{"compound": "ZrO2", "space_group": "#29", "system": "vacancy on the O sublattice (V_O), 4a site at (0.13, 0.43, 0.36)", "method": "r²SCAN with HSE06 band edges", "remark": "further charges may be stable", "transition level above valence band (+2/+1) [eV]": 3.60, "transition level below conduction band (+2/+1) [eV]": 1.90, "transition level above valence band (+1/0) [eV]": 4.05, "transition level below conduction band (+1/0) [eV]": 1.44, "transition level above valence band (0/-1) [eV]": 4.87, "transition level below conduction band (0/-1) [eV]": 0.63}
{"compound": "Sm2O2(CN2)", "space_group": "P-3m1", "system": "N on O's site", "method": "r²SCAN with HSE06 band edges", "unpaired electrons (charge +3)": 2, "unpaired electrons (charge +2)": 1, "unpaired electrons (charge +1)": 0.00, "unpaired electrons (charge 0)": 1, "unpaired electrons (charge -1)": 0.00}